Within r2SCAN+rVV10, fluorinated wurtzite ZnO(0001), with 5.6 bridging F per nm², after adsorbing 0.9 HF per nm² (1.08 nm² cell) (remark: a rebuilt layer, which a real surface needn't reach; from a provisional projection; the polar slab has an unscreened field) is found to have a mean F-Zn ICOHP (added F bonded to 4 Zn, with at least one of those over 0.6 Å above it) of -0.86 eV and a mean F-Zn bond order ICOBI (added F bonded to 4 Zn, with at least one of those over 0.6 Å above it) of 0.09.